[HSE06 on r2SCAN+rVV10 geometries] 2H-MoTe2 (P63/mmc) with N on 6.25% of the Te sites (1.6×10²¹ cm⁻³), bulk layered crystal, periodic array of neutral dopants, at the undoped r2SCAN+rVV10 lattice, no spin-orbit coupling (remark: not checked against measurements): shift of the valence band edge on doping (aligned at the host's cores) = -0.334 eV, spectral weight kept by the valence band edge = 64 %, share of the valence band edge on N = 1.7 %, shift of the conduction band edge on doping (aligned at the host's cores) = 0.195 eV, spectral weight kept by the conduction band edge = 74 %, share of the conduction band edge on N = 0.4 %
[r2SCAN on HSE06 geometries] c-boron nitride, silicon–vacancy defect pair (Si_B–Va_N), charge -1, spin 1/2, about C1 symmetry, nucleus: N with 4 B at 1.55 to 1.58 Å, 1.55 Å from the atom with the most spin (remark: the sign means little, as η is near 1): quadrupole coupling eQVzz/h of ¹⁴N = -0.29 MHz
[r2SCAN meta-GGA] fluorinated α-Al2O3(0001), with 15.3 bridging F per nm², then modified (O replaced by 2 F: 0.7 per nm²), recoil ejection of AlF from the surface, kick along the outward normal to the group AlF as a whole with ligands that it shared with its neighbours, which has 2 Al-O, 3 Al-F and 1 F-Al bonds to the surface and whose Al lies 3.50 Å below the highest atom, 1.37 nm² cell at 0 K: mean Bader charge of the Al bonded to it (before the kick) = 2.52 e, mean Bader charge of the F bonded to it (before the kick) = -0.88 e, mean Bader charge of the O bonded to it (before the kick) = -1.66 e
[PBEsol on HSE06 geometries] monoclinic zirconium dioxide in P21/c, No. 14, carbon–silicon defect pair (C_O–Si_Zr), charge +1, spin 1/2, on the O site with 4 Zr at a mean 2.21 Å, about C1 symmetry, nucleus: Zr with 7 O at 2.02 to 2.41 Å, 3.39 Å from the atom with the most spin (remark: this charge is never the stable one; the isotropic part lacks core polarization): axial ⁹¹Zr hyperfine coupling b (A∥ = a + 2b) = -2.00 MHz
[optB88-vdW//rev-vdW-DF2] Ru(CO)5 adsorbed on Al-terminated RuAl(100) precovered with 14.9 Al per nm², 1.61 nm² cell (remark: the same calculation in rev-vdW-DF2 missed its lab check on clean surfaces; an adsorbed state may be short-lived; the layer is metastable): adsorption energy (negative if bound) = -2.60 eV, change in adsorption energy from the clean surface (positive if weaker) = -0.44 eV
[r2SCAN meta-GGA] amorphous Ga-Zn oxide (Ga:Zn = 1:1), O atom (bonded to 1 Ga and 2 Zn at 1.80 to 1.95 Å), defect-free, quenched sample 4 (remark: such values missed their lab check; a learned potential made the glass): quadrupole coupling C_Q of ¹⁷O = 5.27 MHz, field-gradient asymmetry η = 0.55
[transition-state theory on rev-vdW-DF2//r2SCAN+rVV10] α-cristobalite SiO2(101) with 4.9 single silanols per nm², reaction O-Ti(C5H5)(NMe2)2* + H2O → O-Ti(C5H5)(NMe2)(OH)* + HNMe2 (co-reactant's ligand exchange; following O-H* + TiCp(NMe2)3 → O-Ti(C5H5)(NMe2)2* + HNMe2; the grafted Ti is bonded to one O of the surface), 1.63 nm² cell (remark: r2SCAN+rVV10 missed its lab check on barriers; a higher saddle may lie on the way; a lower path may exist): log10 of the rate of crossing the barrier in s⁻¹ (from the gas at 1 Torr, per free site, 100 °C) = -0.6, log10 of the rate of crossing the barrier in s⁻¹ (from the gas at 1 Torr, per free site, 200 °C) = -0.1, log10 of the rate of crossing the barrier in s⁻¹ (from the gas at 1 Torr, per free site, 300 °C) = 0.3, log10 of the rate of crossing the barrier in s⁻¹ (from the gas at 1 Torr, per free site, 400 °C) = 0.5, log10 of the rate constant of crossing the barrier in s⁻¹ (from the adsorbed state, 100 °C) = 1.8, log10 of the rate constant of crossing the barrier in s⁻¹ (from the adsorbed state, 200 °C) = 4.1
[r2SCAN meta-GGA] amorphous In-Ga oxide (In:Ga = 1:2), Ga atom (bonded to 4 O; 3.70 Å from the defect) at an O vacancy (charge 0; the missing O was bonded to 3 Ga; nearest metals Ga at 1.4 Å, Ga at 1.6 Å, Ga at 2.3 Å, In at 3.2 Å and In at 3.7 Å) (remark: such values missed their lab check; a learned potential made the glass; includes a lasting rearrangement of the glass): quadrupole coupling C_Q of ⁷¹Ga = -16.2 MHz, field-gradient asymmetry η = 0.49
[HSE06//r2SCAN+rVV10] fluorinated anatase TiO2(001), with 4.7 terminal F per nm², after replacing 1.6 O per nm² by 2 F each, reaction O(surface) + 2 HF(g) → 2 F(surface) + H2O(g), 1.28 nm² cell (remark: not checked against measurements; a rebuilt layer, which a real surface needn't reach): mean reaction energy (from zero up to this coverage) = -1.13 eV, mean reaction energy (from 0.8 per nm² up to this coverage) = -1.11 eV
[RPBE//r2SCAN+rVV10] MgCl2(10-14), reaction Mg* + 2 Cl* + CNCH3(g) → Mg vacancy + MgCl2(CNCH3)(g) at a top Mg atom (originally bonded to 5 Cl), 1.56 nm² cell (remark: not checked against measurements): overall reaction energy per atom removed = 1.09 eV
[r2SCAN+rVV10] V_O near the a-Al2O3/1L-MoS2 interface, 1.5 Å into the amorphous Al2O3 from interface 1, at a site bonded to 3 Al, Fermi level at the VBM of monolayer MoS2, against O2 molecules (remark: one site in one model; not checked against measurements): formation energy (charge 0) = 6.43 eV
[rev-vdW-DF2] S_Ti in C49-TiSi2(021) (Si termination, site depth 1.0 Å), axes a < c < b, S relaxes off the site (remark: this method missed its lab check on pure metals; the real surface would probably be partly covered by its own adatoms; metastable, as the impurity lies lower away from the site; reference state: metastable, as a structure with a displaced host atom lies lower): segregation energy (from the like site 4.5 Å deep, negative if this site is favored) = -1.87 eV
[HISS] HZO (HfZrO4) in Pc, No. 7, substitutional zinc on the hafnium site, net spin 1 μB at charge -1 and 0 μB at charge -2 (remark: one charge is never the lowest (negative U); the host also self-traps holes; from an extrapolated curve; such barriers missed their lab check, and real ones can be far lower): classical capture barrier from the configuration-coordinate curves (hole capture at charge -2) = 0.00 eV
[HISS] 4H-SiC in P63mc, Sc on Si's site next to a vacancy of C, on the hexagonal site of C and the quasi-cubic site of Si, net spin 1 μB at charge 0 and 0 μB at charge -1 (remark: the spin is unsure; such values missed their lab check): vertical emission energy if radiative (electron capture at charge 0) = 0.83 eV, vertical photoionization energy (electron release from charge -1) = 1.76 eV, vertical emission energy if radiative (hole capture at charge -1) = 1.92 eV, vertical photoionization energy (hole release from charge 0) = 2.85 eV
[r2SCAN+rVV10] wurtzite-type BeO with zinc substituted on 41.7% of the cation sites, stress-free, one quasi-random Be28Zn20O48 cell, uniform polarization reversal through the layered hexagonal structure (remark: this method missed its lab check; real films switch at far lower fields): intrinsic coercive field from the path's steepest slope (forward) = 36.1 MV/cm, intrinsic coercive field from the path's steepest slope (backward) = 35.3 MV/cm
[DFT (PBEsol)] polar orthorhombic Hf0.5Zr0.5O2 (space group 29) with a cation-site Ce fraction of 6.25%, clamped to the polar phase's (001) plane at +3% biaxial strain, in its own lowest orientation, one quasi-random Hf15Zr15Ce2O64 cell (remark: not checked against measurements): shortest edge of the pseudocubic cell = 4.967 Å, middle edge of the pseudocubic cell = 5.213 Å, longest edge of the pseudocubic cell = 5.418 Å
[HSE06 ΔSCF] Si4O5N2 on (001)-oriented Si, Si atom (bonded to 1 H at 1.49 Å and 3 Si at 2.29 to 2.34 Å; bonded to the added H; 0.9 Å into the Si from the interface) at interstitial H (charge -1; 1.0 Å into the Si from the interface) in a stack (remark: atoms' shifts narrowly missed their lab check; one small model of the interface; a bond of the stack has broken; the frozen core made Si's shifts 12% too large in test molecules): core-level Si 2p binding-energy shift (relative to the mean line inside the Si without the defect) = -0.65 eV
[r2SCAN meta-GGA] InGaZnO4 quenched into the amorphous state at 3 K ps⁻¹, H atom (of a hydroxyl; nearest O at 0.972 and 2.20 Å; its O has Ga at 1.94 Å (which has 5 O), In at 2.29 Å (6 O), In at 2.62 Å (6 O)) at interstitial H (charge +1; as a hydroxyl; nearest metals Ga at 2.5 Å, In at 2.7 Å, Ga at 2.9 Å, In at 3.1 Å and Zn at 3.1 Å) (remark: such values missed their lab check, which had only other elements; a learned potential made the glass): quadrupole coupling C_Q of ²H = 0.282 MHz, field-gradient asymmetry η = 0.07
[DFT (PBEsol)] diamond-cubic Ge in Fd-3m, Si on Ge's site next to interstitial O, at the measured lattice, charge 0, Cs symmetry, local vibrational mode: the 2nd highest of 4: harmonic wavenumber (64-site cell, one k-point) = 477 cm-1
[PBEsol ΔSCF on r2SCAN+rVV10 geometries] Ru(0001) slab with H adatoms in threefold fcc sites at full monolayer coverage, C atom (in C4H9O; bonded to 2 H and 2 C; one of 2 alike) of reacted butanal (turned into C4H9O (with H from the slab, on Ru)), coverage 0.99 per nm² (remark: not checked against measurements; other products may be lower; the hole is probably overscreened in this small cell): core-level C 1s binding-energy shift (relative to C bonded to 2 H and 2 C in gaseous butanal, a mean over 2 such atoms, after adding the adsorbate-free surface's work function) = -1.37 eV
[PBEsol on r2SCAN geometries] additional tungsten atom in the amorphous Mo2C matrix, relaxed from the largest voids, mean over sites (remark: the same calculation in r2SCAN missed its lab check; a learned potential made the glass; other atoms move most in some hops; some hops end in hardly any well; single hops understate the barrier to diffusion): barrier of the easiest single hop = 2.35 eV, solution energy at the easiest hop's saddle (against bulk W) = 3.57 eV
[HSE06 on r2SCAN geometries] amorphous indium gallium oxide with an atomic In:Ga ratio of 1:5, In atom (bonded to 4 O at 2.02 to 2.08 Å), defect-free, quenched sample 8 (remark: such values missed their lab check, which had only other elements; a learned potential made the glass): quadrupole coupling C_Q of ¹¹⁵In = 241 MHz
[r2SCAN meta-GGA] In-Ga-Zn oxide (amorphous, 2:1:2 metal atomic ratio), O atom (bonded to 1 Ga and 3 Zn; 3.34 Å from the defect) at an O vacancy (charge +2; the missing O was bonded to 2 In and 1 Zn; nearest metals In at 1.7 Å, In at 2.4 Å, Zn at 2.8 Å, Ga at 3.1 Å and Zn at 3.5 Å) (remark: such values missed their lab check; a learned potential made the glass): quadrupole coupling C_Q of ¹⁷O = 1.82 MHz, field-gradient asymmetry η = 0.76
[r2SCAN+rVV10] clean AlN(10-10) slab, band of the antisymmetric deformation of CH3 bonded to Si (mixed with the antisymmetric deformation of CH3 bonded to Al and Si; 4 modes per cell) at the reacting site after the step SiMe3(NMe2) → SiMe3* + NMe2*, 0.9 nm² cell (remark: not checked against measurements; the product may have lower forms): infrared intensity (per cell, field normal to the surface) = 2.0 km/mol